At the r2SCAN+rVV10 level, CuMo2Cl7 [P-1] shows a calculated VBM–CBM gap of 1.41 eV.
According to r2SCAN meta-GGA, orthorhombic Hf3Fe2H8 [Cmmm] has a mean atomic volume of 8.2 Å³ per atom.
According to r2SCAN+rVV10, tetragonal LuThBi [P4/nmm] (remark: the magnetic order is undecided) has a magnetic moment per atom of 0.11 μB/atom.
According to r2SCAN meta-GGA, rhombohedral Na2LiCuTe2 [R3m] has a magnetic moment per atom of 0.00 μB/atom.
At the r2SCAN+rVV10 level, rhombohedral KNb(AsO4)2 [R-3] shows a magnetic moment per atom of 0.00 μB/atom.
According to HSE06 hybrid DFT, hexagonal CaAgP [P-62m] has a calculated lowest direct bandgap of 0.15 eV.
According to r2SCAN+rVV10, tetragonal Cs2TlTaS4 [I-42m] has a crystallographic density D_x of 4.87 g cm⁻³, an energy relative to competing phases of 36 meV/atom and an E_coh per atom of 4.33 eV per atom.
According to r2SCAN+U+rVV10, monoclinic KMn4O8 [C2/m] (remark: the magnetic order is undecided) has a maximum local magnetic moment of 3.31 μ_B, a magnetic polarization J of 0.31 T and an energy change from FM to the most stable non-FM ordering of -8 meV per magnetic atom.
At the r2SCAN, of the electrons alone, at long wavelengths level, trigonal AsSeI [P3m1] shows an index of refraction (n) of 3.675 and a Δn of 1.329.
According to r2SCAN meta-GGA, trigonal Ca3O(CN2)2 [P-3m1] has a magnetic moment per atom of 0.00 μB/atom.
At the r2SCAN meta-GGA level, KV4C2O3 [P63/mmc] shows a crystallographic density D_x of 5.20 g cm⁻³, an E_coh per atom of 5.82 eV per atom and a density of states at the Fermi level of 0.274 per eV per atom.
According to r2SCAN+rVV10, cubic Rb2LiInBr6 [Fm-3m] has a crystallographic density D_x of 4.19 g cm⁻³, an energy relative to competing phases of 13 meV/atom and an E_coh per atom of 3.05 eV per atom.